hydroxylated monoclinic ZrO2(-111) surface (4.5 bridging OH/nm²), N atom (bonded to C and N, and to Zr of the surface) of intact adsorbed 1,2,4-triazole, coverage 0.75 per nm² by PBEsol ΔSCF on r2SCAN+rVV10 geometries (remark: its lab check passed, but had no case like this) -> E_B(N 1s) (adsorbate-free surface E_vac = 0, calibrated to one experimental line) 405.16 eV
hydroxylated monoclinic HfO2(-111) slab carrying 2.3 terminal OH groups, 2.3 bridging OH groups and 2.3 H2O molecules per square nanometer of surface, N atom (in C6H18N3Zr; bonded to 2 C and Zr, and to Hf of the surface) of the adsorbed product of the step O-H* + Zr(NMe2)4 → O-Zr(NMe2)3* + HNMe2, coverage 0.76 per nm² by HSE06 ΔSCF on r2SCAN+rVV10 geometries (remark: its lab check passed, but had no case like this; the product may have lower forms) -> E_B(N 1s) (adsorbate-free surface E_vac = 0, calibrated to one experimental line) 403.18 eV
GaN(10-10) with 1 ML of NH2 on Ga and 1 ML of H on N (1 ML = one per top-layer atom of that element), surface N atom (bonded to 3 Ga, and to Ga of the adsorbate; 1.7 Å below the adsorbate-free surface's top heavy atom) beside the adsorbed product of the step N-GaMe2* + NH3 → N-GaMe(NH2)* + CH4 (earlier: GaMe3 binds at N-H and loses Me as CH4), coverage 1.01 per nm² by HSE06 ΔSCF on r2SCAN+rVV10 geometries (remark: its lab check passed, but had no case like this; the product may have lower forms) -> E_B(N 1s) (adsorbate-free surface E_vac = 0, calibrated to one experimental line) 401.25 eV, N 1s chemical shift referenced to the substrate's own N 1s line 0.07 eV
bare β-Si3N4(10-10), surface N atom (bonded to 3 Si; 2.0 Å below the adsorbate-free surface's top heavy atom; N-Si 1.73 to 1.75 Å) beside intact adsorbed O3, coverage 0.76 per nm² by r2SCAN ΔSCF on r2SCAN+rVV10 geometries (remark: its lab check passed, but had no case like this; a bond of the surface opens) -> E_B(N 1s) (adsorbate-free surface E_vac = 0, calibrated to one experimental line) 403.12 eV, N 1s chemical shift referenced to the substrate's own N 1s line -0.40 eV, N 1s BE shift from the substrate line (initial-state part only) -0.38 eV, relaxation contribution to the N 1s chemical shift with respect to the substrate peak -0.02 eV
α-quartz SiO2(0001) surface at a geminal hydroxyl coverage of 9.7 nm⁻², N atom (in C6H20AlN3; bonded to H, 2 C and Al; donating an H bond to O; N-C 1.48 Å, N-Al 1.99 Å) of reacted Al(NMe2)3 (turned into C6H20AlN3 (with H2 from the slab, on O)), coverage 0.70 per nm² by r2SCAN ΔSCF on r2SCAN+rVV10 geometries (remark: its lab check passed, but had no case like this; other products may be lower) -> E_B(N 1s) (adsorbate-free surface E_vac = 0, calibrated to one experimental line) 406.49 eV
bare AlN(10-10), N atom (in C3H8N; bonded to 2 C, and to Al of the surface) of reacted Hf(NEtMe)4 (split into C9H24HfN3 (on Al and N) and C3H8N (on Al)), coverage 0.59 per nm² by PBEsol ΔSCF on r2SCAN+rVV10 geometries (remark: its lab check passed, but had no case like this; other products may be lower) -> E_B(N 1s) (adsorbate-free surface E_vac = 0, calibrated to one experimental line) 402.91 eV, N 1s chemical shift referenced to the substrate's own N 1s line 1.56 eV